With HSE06 hybrid DFT, we obtain for ScCuSe2 [P3m1] a Hill-averaged shear modulus GH of 29.55 GPa, a Hill-averaged Young's modulus of 77.69 GPa, an elastic stiffness c11 of 121.0 GPa, an elastic stiffness c12 of 48.81 GPa, an elastic stiffness c13 of 44.84 GPa and an elastic stiffness c33 of 110.5 GPa.
With HSE06 hybrid DFT, we obtain for a substitutional bismuth impurity at the antimony site (site 1 of 4) in Ge2Sb4SeTe7 [Cm, monoclinic] (1 out of 12) a calculated widest band gap in the vicinity of the Fermi level of 0.211 eV and a calculated electronic gap between occupied and empty levels of 0.211 eV.
With r2SCAN meta-GGA, we obtain for a (110) film of Au2Al (about 8 Å thick, with Mg for the outermost Al) (remark: doubtful) a vacuum work function of 4.3 eV.
Calculations on KBaSb [P63/mmc] with WC (remark: doubtful: the gap is so narrow that the bands may be crossed or inverted) yield a calculated electronic band gap of 0.1 eV.
With r²SCAN+D3(BJ), we obtain for Sn substituting for Al in BaLaAlS4 [P21/m] (1 in 4) a total magnetic moment per cell of 1 Bohr magnetons and a largest local magnetic moment (spin contribution) of 0.182 Bohr magnetons.
Calculations on a substitutional germanium impurity at the carbon site in Rh6Mg2C [Fm-3m, cubic] (1 out of 4) with r²SCAN-L yield a D(E) averaged from about 0.4 eV below to about 0.4 eV above EF of 0.861 states/eV per atom.
Calculations on a (010) slab of HgCd4SeTe4 [Cm, monoclinic] (thickness t = 4.5 Å) with r²SCAN+SOC (remark: doubtful: it includes the strain energy of another functional's geometry) yield a surface energy γ of 0.2 J/m2.
With DFT-LDA, we obtain for neutral nitrogen in an interstitial position in Sc8C3Se3O [R-3m, rhombohedral] (30-atom supercell, elemental reference states) (remark: doubtful: it includes the strain energy of another functional's geometry) a formation energy E_f of -3.8 eV.
With HSE06@PBE, we obtain for the (101) surface of NaMgSb [P4/nmm] (11.8 Å film) an ionization potential of 5.0 eV.
With PBEsol+DMFT, we obtain for a substitutional copper impurity at the lithium site in RuBa2LiO6 [Fm-3m, cubic] (1 out of 4) a largest local d moment surviving at long times in the paramagnet of 0.925 Bohr magnetons and a highest instantaneous on-site magnetic moment of the d electrons of 1.870 Bohr magnetons.
With GGA-PBEsol, we obtain for a film with its surfaces parallel to the (001) planes of HfNiAs2 (approximately 13 Å thick, indexed in the ordered unit cell, with Sb on the outermost As sites) an average distance from each atom to its closest neighbor of 2.476 Å, a thickness d from the bottommost to the topmost atom of 12.41 Å and a shortest interatomic distance between a substituted site and the remainder of the film of 2.585 Å.
Calculations on a substitutional indium impurity at the palladium site in PdRhSrP2 [I-4m2, tetragonal] (1 out of 5) with r2SCAN meta-GGA yield a D(E) averaged from about 0.4 eV below to about 0.4 eV above EF of 0.502 states/eV per atom.
Calculations on In2Ag2MgBa [C2/m, monoclinic] with r²SCAN-L yield a D(E) averaged from about 0.4 eV below to about 0.4 eV above EF of 0.507 states/eV per atom.
With GGA-PBEsol, we obtain for Nb5Mo4Fe [P4/mmm] an average volume per atom of 16 Å³ per atom.
Calculations on Zr5Ta3C4 [Cm] with HSE12s (remark: doubtful: the cell and its end members may not have kept one structure) yield a ΔH_mix relative to Ta2C (P-3m1) and Zr2C (P-3m1) of 60.51 meV atom⁻¹.
Calculations on Rh9WSc2 [P4/mmm, tetragonal] with BEEF-vdW yield a D(E) averaged from about 0.4 eV below to about 0.4 eV above EF of 0.883 states/eV per atom.